Calculated properties

tetragonal Th-Co-In compound Th₂Co₂In in P4/mbm, No. 127; r²SCAN; E_f -0.25 eV per atom
triclinic CaFe₂Sb₂(PO₄)₅(SO₄) in P1, No. 1; r²SCAN+U; E_f -2.19 eV per atom
orthorhombic CdGaON in Pca2₁, No. 29; r²SCAN; E_f -0.93 eV per atom
Sr3Al(BO3)3 in R-3; r²SCAN; E_f -3.08 eV per atom